DFT results

According to PET-OMAD-S (machine-learned potential), Hf3Zr3SiN7 (I4mm) (remark: without LO-TO splitting) has a highest zone-center phonon of 655 cm-1. According to DFT (PBE), RbYS2 (R-3m) (biaxially strained by +2% in the (11-20) plane, cell otherwise fixed) has an energy relative to the unstrained cell of 6.467 meV/atom and a mean in-plane stress, positive in tension of 1.858 GPa. According to DFT (PBE), GeSi5C6 (P3m1) (at the lattice parameters of PbSi5C6) has a hole mass (harmonic mean over directions) of 0.552 m_e. According to DFT-LDA, CsHgSbSe3 (Cmc21) (+1% (100) biaxial strain) has a lattice constant a of 4.194 Å, a lattice constant b of 15.39 Å, a lattice constant c of 11.21 Å, a density of 6.350 g/cm³, a mean distance to the nearest neighbour of 2.777 Å and a shortest distance from Cs to its first shell of neighbours of 3.533 Å.